Computed values

Q: What does PBE give for Co₂ZrSi₂ [I4/mmm, No. 139] ((110) in-plane biaxial strain of -3%, no out-of-plane cell relaxation)?
A: The average nearest-neighbor distance ⟨dNN⟩ is 2.323 Å, the smallest first-neighbour distance of cobalt is 2.202 Å and the longest Co bond length in the first coordination shell is 2.202 Å.

Q: What does PBEsol give for Sc3Ga5BAl3N12 [P31m] (-2% biaxial strain in the (10-10) plane)?
A: The atomic volume is 11.0 Å³ per atom.